DFT results

At the HSE06-D3(BJ)//r2SCAN+rVV10 level, the etch step (*Si)2Si(OH)2 + HF(g) → (*Si)SiF(OH)2 + *SiH (HF breaking the Si-Si back bond; once the site has reacted with 1 H2O) on Si(100)-(2×1), with one H on each dimer atom (1.18 nm² cell) (remark: r2SCAN+rVV10 missed its lab check on barriers) shows an activation energy from the adsorbed state of 1.65 eV, an E_TS relative to the separated reactants of 1.26 eV and a reverse activation barrier, E_a,rev of 2.34 eV. At the ωB97M-V//r2SCAN+rVV10 level, the reaction O-SiH(NMe2)2* + NH3 → O-SiH(NH2)(NMe2)* + HNMe2 (co-reactant's ligand exchange; following O-H* + SiH(NMe2)3 → O-SiH(NMe2)2* + HNMe2; the grafted Si is bonded to one O of the surface) on OH-terminated α-cristobalite SiO2(101), 4.9 single SiOH/nm² (surface supercell of 1.63 nm²) (remark: r2SCAN+rVV10 missed its lab check on barriers; a higher saddle may lie on the way; the saddle covers only a later part of the step; the saddle may be that of another motion) shows an activation energy from the adsorbed state of 0.65 eV, a TS energy vs. separated reactants of -0.01 eV, a reverse activation energy from the adsorbed products of 0.51 eV and an overall energy barrier including desorption (largest rise from any state to a later one) of 0.88 eV. According to RPBE//r2SCAN+rVV10, the reaction SiH2Cl2(g) → SiH2Cl* + Cl* (dissociative adsorption) at two neighbouring rebonded atoms at a step's foot (bare Ge and bare Ge) on otherwise H-covered Si(001)-2×1 with rebonded SB steps (4.73 nm² cell) (remark: r2SCAN+rVV10 missed its lab check on barriers) has an activation energy from the adsorbed state of 0.34 eV, a TS energy vs. separated reactants of 0.34 eV and a barrier for the reverse reaction of 1.54 eV. At the r2SCAN+rVV10 level, the reaction F* + RuO4 → RuO4F* (bound by one of its O in the place of that F) on amorphous Si3N4 surface with 4.3 F atoms and 4.3 NH groups per nm² (supercell area of 1.16 nm²) (remark: this method missed its lab check on barriers; a higher saddle may lie on the way; its edge-sharing tetrahedra may be unusually reactive; one patch of a glass that a learned potential made; the slab has a lower form) shows an activation barrier from the adsorbed state of 1.40 eV and an apparent activation energy relative to the separated reactants of 0.82 eV.